DFT results

monoclinic CuGaOS [P2_1/c, monoclinic] by LDA -> calculated E_gap 0.00 eV
monoclinic ordered Hg0.75Zn0.25S [Cm, monoclinic] by MACE-MPA-0 (machine-learned potential) -> lowest zone-center optical phonon frequency (negative if imaginary) 25.14 cm^-1
SnGeSi [Imma], (010) surface, 6.3 Å film, hydrogen-capped by r²SCAN -> EA 3.65 eV
tetragonal B2MnRh5Sc2 [P4/mbm, tetragonal], Cr incorporated on the Mn sublattice (Cr_Mn), 1 of 4 replaced by PET-OMat-S (machine-learned potential) (remark: not the ground state) -> substitution energy 0.59 eV
monoclinic Na2SbScTe4 [P2/m, monoclinic], Pb incorporated on the Sb sublattice (Pb_Sb), 1 of 4 replaced by SCAN+rVV10 (remark: doubtful: it includes the strain energy of another functional's geometry) -> substitution energy 0.00 eV
monoclinic As3MoNb [C2/m, monoclinic], Si incorporated on the As sublattice (Si_As) (next to 3 Mo and 1 Nb), 1 of 18 replaced by rev-vdW-DF2 -> density of states within about 0.4 eV of the Fermi energy 0.472 states/eV per atom
rhombohedral Co2FeNi2(11-20) [R3m, rhombohedral], 6.1 Å slab by LDA (remark: doubtful: it includes the strain energy of another functional's geometry) -> specific surface energy 3.30 J m-2
LaCu2P2 [I4/mmm] by PBEsol -> calculated E_gap 0.00 eV
tetragonal CuHf4Zn [P4/mmm, tetragonal] by PBEsol -> calculated E_gap 0.00 eV
Cs2AgNbS4 [Fddd], (010) surface, 14.1 Å film by HSE06 -> calculated smallest direct gap 2.786 eV
cubic CaCo3O12V4 [Im-3, cubic], Cl incorporated on the O sublattice (Cl_O), 1 of 24 replaced by LDA -> density of states within about 0.4 eV of the Fermi energy 0.938 states/eV per atom
tetragonal CaCuO2 [P4/mmm, tetragonal] by r²SCAN+D4 -> calculated E_gap 0.00 eV; vs observed: band gap = 1.5 eV
rhombohedral AuGa2Sc4Zn [R-3m, rhombohedral], neutral Sc on the Au site (Sc_Au), calculated in a cell of 32 atoms by r²SCAN+D3(BJ)+SOC -> density of states within about 0.4 eV of the Fermi energy 0.776 states/eV per atom
hexagonal AlFe3Y2 [P6_3/mmc, hexagonal] by MACE-MPA-0 (machine-learned potential) -> VRH shear modulus G 42.83 GPa, VRH-averaged elastic modulus E 110.2 GPa, elastic constant C11 160.2 GPa, elastic constant C12 60.07 GPa, elastic constant C13 50.20 GPa, elastic constant C33 137.5 GPa
tetragonal MgRh4TiZn2 [P4/mmm, tetragonal] by r²SCAN+SOC -> density of states within about 0.4 eV of the Fermi energy 0.395 states/eV per atom
tetragonal Hf5N4(100) [I4/m, tetragonal], 3.5 Å slab by r²SCAN -> work function 2.67 eV
Pt2CuZn [P4/mmm], Pd substituting for Cu, 1 in 8 by r²SCAN+D3(BJ)-ATM+SOC -> density of states within about 0.4 eV of the Fermi energy 0.543 states/eV per atom
tetragonal CuN2P [I-42d, tetragonal], Cr incorporated on the P sublattice (Cr_P), 1 of 8 replaced by MACE-MPA-0 (machine-learned potential) -> substitution energy 0.17 eV
rhombohedral Bi2CaO6Ti [R3, rhombohedral], Cd incorporated on the Bi sublattice (Cd_Bi) (3-fold site), 1 of 6 replaced by r²SCAN -> net spin magnetic moment per cell 1 μ_B, highest spin moment of any atom 0.202 μ_B
monoclinic As6GaIn6P [Cm, monoclinic], Sn incorporated on the As sublattice (Sn_As) (site 2 of 6), 1 of 18 replaced by r²SCAN -> lattice parameter a 7.392 Å, unit-cell edge length b 4.267 Å, cell parameter along the c axis 24.62 Å, average of the 4 shortest interatomic distances from the doping site 2.747 Å, change in cell volume per atom 1.125 %
monoclinic Hf4NO(001) [P2_1/c, monoclinic], 14.0 Å slab by r²SCAN -> specific surface energy 2.71 J m-2
rhombohedral Bi2CuRb5 [R-3m, rhombohedral] by PET-OMat-S+D3(BJ) (machine-learned potential) -> VRH shear modulus G 5.32 GPa, VRH-averaged elastic modulus E 14.15 GPa, elastic constant C11 26.56 GPa, elastic constant C12 11.89 GPa, elastic constant C13 3.58 GPa, elastic constant C33 32.87 GPa
rhombohedral GeInSbTe4 [R3m, rhombohedral], 2D form, thickness 1 layer by r²SCAN (remark: doubtful) -> ionisation energy 5.47 eV
tetragonal Al5CoTi [P4/mmm, tetragonal], neutral vacancy on the Ti sublattice (V_Ti), 28-site supercell, all Δμ = 0 relative to the elemental phases by SCAN (remark: doubtful: it includes the strain energy of another functional's geometry) -> defect formation energy 1.67 eV